Calculations on rock-salt MgO with 1 Be for Mg in 16 formula units ((111) film at -1% biaxial strain, space group Cm, pseudocubic axes a ≤ b ≤ c) with DFT (LDA) (remark: not checked against measurements; includes local shifts around the defects) yield an average Mg polar off-centering along a of 0.015 Å, a mean Mg polar displacement along the b axis of 0.015 Å, a mean Mg polar displacement ⟨uc⟩ of 0.015 Å and a formal-charge ionic polarization of 10.1 μC/cm².